Simulation summary

| Crystal | Symmetry | Case | Method | Remark | Result |
|---|---|---|---|---|---|
| BiSb₃S₂Te₄ | R3m | - | HISS | - | calculated bandgap 0.97 eV |
| Mo3S4SeTe | Cm | at 6 GPa | rev-vdW-DF2 | - | calculated bandgap 0.50 eV |
| SnCdSeTe | Pm | on the lattice of SnGeSeTe | MS1 | - | mean density of states in a window of roughly ±0.2 eV centred on E_F 0.203 states/eV per atom; Fermi velocity averaged over the Fermi surface 6.365 10⁵ m/s |
| HfAlC₂ | P4/mmm | - | r2SCAN meta-GGA | - | mean density of states in a window of roughly ±0.2 eV centred on E_F 0.582 states/eV per atom; Fermi velocity averaged over the Fermi surface 4.580 10⁵ m/s |
| TaTiCo | Ima2 | - | r2SCAN meta-GGA | - | mass per unit volume 10.72 g/cm³; avg. NN distance r_NN 2.530 Å; mean bond length at the Ta site for 15-fold coordination 2.943 Å; mean bond length at the Ti site for 15-fold coordination 2.940 Å |
| Cs₃AgMoWO₈ | P3m1 | - | DFT (PBEsol) | - | cell volume per atom 19.9 Å3/atom |
| Li₃ReO₄ | I4̄2m | - | DFT (PBEsol) | - | frequency of the lowest Γ-point optical mode (negative values denote imaginary frequencies) 164.5 cm^-1 |
| CdI2-type VI₂ | - | - | rVV10 | - | net magnetization 1.00 Bohr magnetons per atom |
| Sc2LiGa3 | P3m1 | - | r2SCAN meta-GGA | - | frequency of the lowest Γ-point optical mode (negative values denote imaginary frequencies) 123.5 cm^-1 |
| CdCoNiPb | F-43m | - | DFT (PBEsol) | - | bulk modulus 107 GPa |
| LiCaCoH₆ | F4̄3m | -1% biaxial strain in the (110) plane | r2SCAN meta-GGA | without LO-TO splitting | highest Γ-point phonon frequency 1912 cm^-1 |
| Ga4PSb3 | Cm | - | r2SCAN meta-GGA | without LO-TO splitting | highest Γ-point phonon frequency 319 cm^-1 |
| Li2PbGeCl6 | R3 | - | DFT (PBEsol) | - | Debye temperature derived from elastic moduli 175.5 K |
| CrRu2Zn | Fm-3m | at 10 GPa | DFT (PBEsol) | - | cell volume per atom 12.3 Å3/atom |
| AuCu4Sn | F-43m | - | HSE06 hybrid DFT | without LO-TO splitting | highest Γ-point phonon frequency 296 cm^-1 |
| YCuIn | C2/m | - | MACE-MPA-0 (machine-learned potential) | - | cell volume per atom 21.8 Å3/atom |